DFT results

an extra Be atom in amorphous Pd80Si20, relaxed from the largest voids, mean over sites; DFT (r2SCAN) (remark: this method missed its lab check; a learned potential made the glass; single hops understate the barrier to diffusion); lowest barrier for a single hop 0.64 eV
tetragonal (P42/nmc) HfO2 with Se on 3.12% of the anion sites, stress-free, Hf32O62Se2 cell; r²SCAN+rVV10 (remark: the tetragonal cell is distorted, and is tetragonal only on average); mass density ρ 10.350 g/cm3; effective polar phonon frequency 231 cm^-1
polar orthorhombic (Pca21) ZrO2 with La on 6.25% of the cation sites and compensating vacancies on 1.56% of the O sites, (001) film at +1% biaxial strain, one quasi-random Zr30La2O63 cell, uniform polarization reversal with the polar and spacer layers swapping roles; DFT (LDA) (remark: the same calculation in r2SCAN+rVV10 missed its lab check; real films switch at far lower fields); Ec,int from the path's maximum slope, forward direction 10.8 MV/cm; intrinsic coercive field from the maximum slope of the switching path, backward 31.5 MV/cm
the reaction NH3* + Br* → NH2* + HBr* on Al-terminated D023-ZrAl3(110); r²SCAN+rVV10//rev-vdW-DF2 (remark: not checked against measurements); energy of reaction with all species adsorbed separately 1.13 eV
V_O–Cl complex near the o-HfO₂(100)/a-SiO₂ interface, orthorhombic HfO₂ side, distance to interface 1 = 0.3 Å; HISS (remark: one site in one model; a metastable level in HSE06; includes a wider rearrangement of the stack; the same calculation in HSE06 missed its lab check); trap level Et(+2/+1) referenced to EV of orthorhombic HfO₂ 1.10 eV; trap level Et(+1/0) referenced to EV of orthorhombic HfO₂ 5.88 eV; trap level Et(0/-1) referenced to EV of orthorhombic HfO₂ 4.46 eV
cleavage of the Ti–O bond by H₃PO₄ in water for the Ti(OH)F₂-OTi(OH)₃ cluster model of TiO₂, 3 additional explicit waters, etchant concentration 1 mol/L, via initial coordination of the entering group to the metal; PBE0-D3(BJ)/SMD//B3LYP-D4 (remark: this method missed its lab check; the change with temperature is unreliable; the metal has fewer neighbors than in many solids, so may react far more easily than its film; the metal may hold too few waters; ωB97M-V's barriers on metals are below measured ones; forms with a further bridge, which can be much lower, were left out); log10 of the Eyring rate constant per bond (s⁻¹) at 80 °C and 1 M etchant 5.0; log10 of the Eyring rate constant per bond (s⁻¹) at 160 °C and 1 M etchant 6.4
interstitial Ga in amorphous Y₂O₃, q = +3 e, Fermi level in mid-gap, arithmetic mean over the global-minimum sites of the cells; r²SCAN+rVV10 on r²SCAN geometries (remark: not checked against measurements; a learned potential made the glass); solution energy with respect to elemental bulk Ga -1.22 eV; formation energy with μ_Ga set to the energy of an isolated Ga atom -4.25 eV
bare Ge(100), with buckled dimers (p(2×2)), reaction SiH3* → SiH2* + H* (further dissociation; following SiH3(NiPr2) → SiH3* + NiPr2*; the grafted Si is bonded to one Ge of the surface), 1.28 nm² cell; transition-state theory on RPBE//r²SCAN+rVV10 (remark: not checked against measurements; a lower path may exist; a spin crossing wasn't calculated; a structure isn't fully relaxed; its electronic state is in doubt); lg(k/s⁻¹) at 100 °C -4.0; lg(k/s⁻¹) at 200 °C -0.4; lg(k/s⁻¹) at 300 °C 2.0; lg(k/s⁻¹) at 400 °C 3.7
reaction Ru(cymene)(tmm)* → Ru(tmm)* + cymene* on Ru(0001) precovered with 1.9 tmm per nm², 1.59 nm² cell, cymene: p-cymene, tmm: trimethylenemethane; RPBE//rev-vdW-DF2 (remark: DFT didn't follow the whole path); transition-state energy relative to the gas-phase reactant 2.56 eV
amorphous multicomponent oxide with In, Ga and Zn cations in a mole ratio of 4:1:1, O atom (bonded to 4 In; 2.96 Å from the defect) at interstitial H (charge +1; as a hydroxyl; nearest metals In at 2.5 Å, In at 2.6 Å, In at 2.6 Å, In at 2.7 Å and Ga at 2.8 Å); LAK on r²SCAN geometries (remark: such values missed their lab check; a learned potential made the glass; the sign means little, as η is near 1); ¹⁷O quadrupolar coupling constant C_Q 1.09 MHz
pristine Cu₂O (111) facet, Cl atom (bonded to 2 Cu of the surface; one of 2 alike) of reacted Si2Cl6 (split into Cl4Si2 (on Cu and O) and 2 × Cl (on Cu)), adsorbed at a surface density of 0.81 × 10¹⁴ per cm²; HSE06 ΔSCF on r²SCAN+rVV10 geometries (remark: its lab check passed, but had no case like this; another termination may be more stable; the surface is metastable, as it has a lower form; other products may be lower); Cl 2p3/2 BE (vs. E_vac of the adsorbate-free surface, one-point calibration to experiment) 202.90 eV
(101)-oriented alpha-cristobalite SiO₂ with a silanol number of 4.9 OH/nm2 (all single silanols), reaction O-SiH2(NHtBu)* + HCOOH → O-SiH2(O2CH)* + tBuNH2 (co-reactant's ligand exchange; following O-H* + SiH2(NHtBu)2 → O-SiH2(NHtBu)* + tBuNH2; the grafted Si is bonded to one O of the surface), calculated in a cell of 1.63 square nanometers; RPBE//r²SCAN+rVV10 (remark: r2SCAN+rVV10 missed its lab check on barriers; a barrierless path may exist; a higher saddle may lie on the way; a lower path may exist; the saddle covers only a later part of the step); barrier height ΔE‡ referenced to the adsorbed reactant state 0.33 eV; ΔETS (vs. separated reactants) 0.15 eV; overall Ea (max. rise from any state to a later state, incl. desorption) 0.33 eV
amorphous gallium-zinc oxide (1:5 Ga:Zn), Ga atom (neighbours O at 1.83, 1.84, 1.84 and 1.89 Å; nearest metal Zn at 2.92 Å), pristine structure from quench run 4; HSE06 ΔSCF on r²SCAN geometries (remark: not checked against measurements; a learned potential made the glass); core-electron binding energy shift ΔCEBE of Ga 2p from the Ga mean in the defect-free film -0.02 eV
clean Co(0001) slab, removal of one surface atom as Co(g), simulation cell with a 0.63 nm² cross-section parallel to the surface; rev-vdW-DF2//r²SCAN+rVV10 (remark: not checked against measurements; an upper bound); removal energy of the most easily removed site found, with surface species providing any ligands 6.49 eV
low-density amorphous InGaZnO₄ (5.53 g/cm³), mean spectrum of 64 random O atoms, no defects present, broadening width 1 eV, energy scale anchored to the peak measured in ZnO; LAK with a full core hole on r²SCAN geometries (remark: such values missed their lab check; a learned potential made the glass); photon energy at which the O K-edge absorption cross section first reaches 0.25 Mb 531.89 eV; normalized first moment of the O K-edge XAS spectrum over 528–548 eV 538.50 eV; O K-edge XAS peak position (only peak) 534.2 eV
the gas-phase ligand exchange MoCl5 + In(CH3)3 → Mo(CH3)Cl4 + In(CH3)2Cl; PBE0-D3(BJ)//ωB97X-D3(BJ) (remark: not checked against measurements); 298 K reaction enthalpy -81.9 kJ mol⁻¹
a bilayer of HfSSe (S-Hf-Se from the bottom) on SnS2 midway between AbC AbC and AbC BcA stacking, sites lettered from the bottom, anions in capitals, strained to a common lattice; DFT (LDA) (remark: not checked against measurements); bilayer energy minus that of the AbC AbC stacking sequence 26.00 meV per unit cell; distance from the top atomic plane of the lower layer to the bottom atomic plane of the upper layer 2.970 Å; electrostatic potential difference (vacuum above minus vacuum below) 1.6 mV
the aqueous equilibrium [B(C2H3O2)(OH)2] + H2O ⇌ [B(C2H3O2)(OH)3]⁻ + H⁺, ligand, in any protonation state: acetate; r²SCAN-D4/SMD//B3LYP-D4 with no outer waters and a literature proton hydration energy (remark: the same calculation in ωB97M-V/SMD missed its lab check; the method's mean absolute error on like measurements is 4.0 log units); acid dissociation constant (pKa) at 25 °C 5.6
titanium silicide TiSi (Pnma), interstitial Mo (Moᵢ) diffusion, a > c > b; DFT (r2SCAN); QTAIM (Bader) net atomic charge of Mo at the saddle point -0.50 e; magnetic moment of Mo at the transition state 0 μ_B; transition-state relaxation volume 25.2 Å3; shortest Mo–Ti separation in the transition-state geometry 2.05 Å; shortest Mo–Si separation in the transition-state geometry 2.33 Å
amorphous indium-zinc oxide (1:2 In:Zn), O atom (bonded to 4 Zn; 2.68 Å from the defect) at an O vacancy holding one H (charge +1; as H on metal; the missing O was bonded to 1 In and 3 Zn; nearest metals Zn at 1.7 Å, In at 1.9 Å, Zn at 2.2 Å, Zn at 2.7 Å and In at 3.3 Å); LAK on r²SCAN geometries (remark: such values missed their lab check; a learned potential made the glass); ¹⁷O quadrupolar coupling constant C_Q 1.79 MHz
aqueous cleavage of the Ge-Ge bond of Ge(OH)-Ge at a corner of a ten-atom cage cut from germanium and capped with H, as on a (111) face (a cluster model of germanium) by water, +3 explicit H2O, pure H2O, associative; PBE0-D3(BJ)/SMD//B3LYP-D4 (remark: this method missed its lab check; no saddle was found, so a constrained structure stands in for it; in ωB97M-V/SMD it lies below a neighboring minimum, so is no barrier from that side); ΔG_TS2 (Ge-Ge breaking, T = 25 °C, relative to the free reactants) 136.3 kJ mol⁻¹
splitting of the silicon model compound Si(SiH₃)(OH)₂-SiH₃ at the Si-Si bond by the OH⁻ anion in water, 2 extra explicit H2O, [etchant] = 1 M, associative pathway; ωB97M-V/C-PCM//B3LYP-D4 (remark: this method missed its lab check); reactant-complex free energy at 25 °C, referenced to the free reactants -33.0 kJ mol⁻¹; Gibbs energy of activation Δ‡G for TS1 measured from the isolated reactants (formation of the Si-O bond, 25 °C) 11.3 kJ mol⁻¹; relative Gibbs energy of intermediate 1 (adduct, 25 °C, separated reactants = 0) -9.6 kJ mol⁻¹; ΔG_TS2 (Si-Si breaking, T = 25 °C, relative to the free reactants) -10.8 kJ mol⁻¹; Gibbs free energy change at 25 °C from the separated reactants to the second intermediate, with the bond broken and a new group bonded to the central atom -46.7 kJ mol⁻¹; ΔG(separated reactants → H-transfer TS3) at 25 °C -43.6 kJ mol⁻¹
a shorted capacitor of monoclinic (P21/c) HfO2 (001) between Ta-ended TaN(111) electrodes, 8 cation planes thick, clamped to the polar phase's lattice, twofold axis a along the polar phase's long axis, rock-salt TaN strained to fit the film, abrupt single-domain model; TASK on r²SCAN+rVV10 geometries (remark: the same calculation in HSE06 missed its lab check); conduction band offset from the electrode Fermi level, mean of both interfaces 1.03 eV; mean VBO of the two electrode interfaces (EF − EV) 4.44 eV
Ge vacancy near the SiO₂/Ge(001) interface, 7.7 Å deep on the Ge side of interface 1, 4 Ge bonds at the site; TASK (remark: one site in one model; shallow levels aren't counted); charge state of lowest formation energy with EF at the germanium valence band edge -1 e; stable charge state with the Fermi level at the conduction band minimum of Ge -3 e